Task: estimate the DFT-r2SCAN result for B diffusing interstitially in IrO2 (space group P4_2/mnm) (highest saddle point on the [001] migration path, B adjacent to 4 O).
Answer: vibrational energy ħω of B in the fixed host (lower of two modes across the path) 86 meV and vibrational energy ħω of B in the fixed host (higher of two modes across the path) 136 meV

Q: What does DFT-r2SCAN give for B migration by the interstitial mechanism in Ti5Si3 (space group P63/mcm) (at the highest saddle for diffusion in three dimensions, B next to 2 Si and 4 Ti)?
A: The vibrational energy ħω of B in the fixed host (lower of two modes across the path) is 34 meV and the vibrational energy ħω of B in the fixed host (higher of two modes across the path) is 96 meV.